Simulation summary

Cu5Si2S (R-3m) was studied in DFT (r2SCAN), where its volumetric mass density equals 5.88 g/cc, its energy above the convex hull of competing phases equals 136 meV per atom, its cohesive energy of the solid equals 4.04 eV per atom and its DOS(EF) equals 0.29 per eV per atom. AgTeO3 (R3) was studied in r2SCANh, where its magnetization M equals 0.0 μB per atom. Within DFT (r2SCAN), the (1 0 2) surface plane of LuYCo2C2 (P-4m2) is found to have a surface formation energy of 2.0 J m-2. Within G0W0 with spin-orbit coupling, NaBaSb (P-62m) is found to have a computed energy gap of 1.6 eV. Fe3Al (Pm-3n) was studied in DFT (r2SCAN), where its maximum local moment m_max equals 2.64 μB, its magnetic polarization J equals 1.73 T, its absolute value of the spin polarization at EF equals 29 % and its energy gain of the FM state over the most stable alternative spin configuration equals 162 meV per magnetic atom. In experiments on Fe3Al (Fm-3m), the ordered moment is 2.14 μB (for Fe, Fe I site). In experiments on Fe3Al (phase not stated), the saturation magnetisation is 1.4 T (13 wt% Al). Within r2SCAN+DMFT at 600 K with a fixed double counting, paramagnetic, Ba7Mo4Tc4O24 (P-43m) (double counting: fixed, bands: r2scan, kelvin: 600) is found to have a paramagnetic DMFT band gap of 0.0 eV, a DMFT long-time local moment along one axis in the paramagnetic state, maximum over sites of 1.23 μB and a largest DMFT instantaneous local moment m_inst along the spin quantisation axis of 2.00 μB. CaCoCrWSe6 (P-1) was studied in DFT (r2SCAN) (remark: the magnetic order is undecided), where its maximum local moment m_max equals 2.83 μB, its magnetic polarization J equals 0.05 T, its absolute value of the spin polarization at EF equals 26 % and its energy gain of the FM state over the most stable alternative spin configuration equals -9 meV per magnetic atom. Within hybrid DFT (HSE06), SrLaMnTaO6 (Pc) is found to have a magnetization M of 0.0 μB per atom. MnRu3Si4 (P1) was studied in DFT (r2SCAN), where its formation energy per atom equals -0.6 eV per atom. YMgIr2Zn2 (Imm2) was studied in DFT (r2SCAN), where its magnetization M equals 0.0 μB per atom. BaV3Au (P4/nmm) was studied in DFT (r2SCAN), where its volumetric mass density equals 7.29 g/cc, its energy above the convex hull of competing phases equals 261 meV per atom, its cohesive energy of the solid equals 3.95 eV per atom and its DOS(EF) equals 1.25 per eV per atom. Within DFT (r2SCAN), SrMo2SnAs6 (P1) is found to have a volumetric mass density of 6.55 g/cc, an energy above the convex hull of competing phases of 147 meV per atom, a cohesive energy of the solid of 3.67 eV per atom and a DOS(EF) of 0.24 per eV per atom. Tl2WSe4 (Pnma) was studied in DFT (r2SCAN), where its formation energy per atom equals -0.5 eV per atom. La2BiS5 (P21/m) was studied in r2SCAN+rVV10, where its magnetization M equals 0.0 μB per atom. Within DFT (r2SCAN), BaMg2In2N4 (I41/a) is found to have a cell volume per atom of 15 Å³ per atom. Within r2SCAN+rVV10, Sc2Ge2Te5 (R-3m) is found to have a computed energy gap of 0.8 eV. Within DFT (r2SCAN), Nb4GaC3 (P63/mmc) is found to have a modulus of rigidity (G) of 150 GPa and a Young's modulus E of 370 GPa. Within DFT (r2SCAN), LiMnC (Pbcm) is found to have a modulus of rigidity (G) of 57 GPa and a Young's modulus E of 142 GPa. Li2VN2 (P42/nmc) was studied in DFT (r2SCAN), where its bulk modulus B equals 113 GPa. Ag3B7O13Br (F-43c) was studied in DFT (r2SCAN), where its magnetization M equals 0.0 μB per atom. The (0 1 1) surface plane of CoPd5Si2 (P-1) was studied in DFT (r2SCAN), where its vacuum work function equals 4.7 eV. Within DFT (r2SCAN), Ga3ZrO6 (R-3m) is found to have a cell volume per atom of 13 Å³ per atom. Within DFT (r2SCAN), ordered Sc0.5In0.5N (P3) is found to have a volumetric mass density of 5.65 g/cc, an energy above the convex hull of competing phases of 146 meV per atom, a cohesive energy of the solid of 4.99 eV per atom and a DOS(EF) of 0.05 per eV per atom. Within r2SCAN+rVV10, orthorhombic cobalt ditelluride (Pnnm) is found to have a volumetric mass density of 7.90 g/cc, a cohesive energy of the solid of 3.53 eV per atom and a DOS(EF) of 0.256 per eV per atom. When it is measured, the density is 8 g/cm³ (marcasite, from X-ray cell) and the cohesive energy is 3.1 eV per atom (marcasite, atomization enthalpy at 298 K, emf cell). Within r2SCAN+rVV10, Ca2Si (P-62m) is found to have a volumetric mass density of 2.18 g/cc, an energy above the convex hull of competing phases of 41 meV per atom and a cohesive energy of the solid of 3.60 eV per atom. Measurements on Ca2Si (PbCl2 type, Pnma) find a density of 2.17 g/cm³. Ni2Rh2O5 (P321) was studied in r2SCAN+U, where its cell volume per atom equals 10 Å³ per atom. Within r2SCAN+U+rVV10, Cs3MoF8 (I-42m) is found to have a cell volume per atom of 19 Å³ per atom. Cr2NbO6 (Pbcn) was studied in r2SCAN+U, where its formation energy per atom equals -2.5 eV per atom. Mn(SO4)F (C2/c) was studied in r2SCAN+U, where its maximum local moment m_max equals 3.45 μB, its magnetic polarization J equals 0.42 T and its energy gain of the FM state over the most stable alternative spin configuration equals 3.6 meV per magnetic atom. Ga6Se (P-1) was studied in DFT (r2SCAN), where its volumetric mass density equals 5.55 g/cc, its energy above the convex hull of competing phases equals 60 meV per atom, its cohesive energy of the solid equals 2.93 eV per atom and its DOS(EF) equals 0.19 per eV per atom. Within an optimally tuned hybrid with spin-orbit coupling, YRhW3O12 (R-3) is found to have a computed energy gap of 4.5 eV. CaNi4Ga2 (P42/mnm) was studied in DFT (r2SCAN), where its computed energy gap equals 0.0 eV.